Calculated properties

| Compound | Symmetry | Case | Functional | Result |
|---|---|---|---|---|
| Ru (ruthenium metal) | #194 | Ti-N pair (Ti on Ru's site and interstitial N), 96-site supercell, 1.98 Å apart, sharing 4 host neighbours, N beside 5 Ru | r²SCAN | change in the relaxation volume on pairing -0.9 Å³; largest displacement of a host atom 0.13 Å; Bader charge of Ti 1.48 e; shortest Ti-Ru distance 2.58 Å; displacement of Ti off the lattice site 0.11 Å; Bader charge of N -1.19 e |
| Cu (copper) | #225 | Mn-Cl pair (Mn on Cu's site and Cl on Cu's site), 108-site supercell, 4.44 Å apart, on lattice sites 4.37 Å apart, sharing 2 host neighbours | r²SCAN | change in the relaxation volume on pairing -0.1 Å³; largest displacement of a host atom 0.10 Å; Bader charge of Mn 0.72 e; shortest Mn-Cu distance 2.53 Å; displacement of Mn off the lattice site 0.02 Å; Bader charge of Cl -0.61 e |
| Rh (rhodium metal) | #225 | Ru-O pair (Ru on Rh's site and interstitial O), 108-site supercell, 3.19 Å apart, sharing 2 host neighbours, O beside 4 Rh | r²SCAN | change in the relaxation volume on pairing 0.0 Å³; largest displacement of a host atom 0.27 Å; Bader charge of Ru 0.22 e; shortest Ru-Rh distance 2.66 Å; displacement of Ru off the lattice site 0.03 Å; Bader charge of O -0.85 e |
| Co (cobalt) | #225 | Mn-F pair (Mn on Co's site and F off-centre on a vacant Co site), 108-site supercell, 2.94 Å apart, on lattice sites 2.48 Å apart, sharing no host neighbours, F beside 4 Co | r²SCAN | change in the relaxation volume on pairing 0.4 Å³; largest displacement of a host atom 0.11 Å; Bader charge of Mn 0.53 e; shortest Mn-Co distance 2.51 Å; displacement of Mn off the lattice site 0.09 Å; Bader charge of F -0.75 e |
| NiSi | Pnma | H-O pair (interstitial H and O off-centre on a vacant Ni site), MnP type structure, 96-site supercell, 2.68 Å apart, sharing no host neighbours, H beside 3 Ni and 1 Si, O beside 3 Si | r²SCAN | change in the relaxation volume on pairing -0.2 Å³; largest displacement of a host atom 0.29 Å; Bader charge of H -0.27 e; shortest H-Ni distance 1.68 Å; Bader charge of O -1.73 e; shortest O-Si distance 1.74 Å |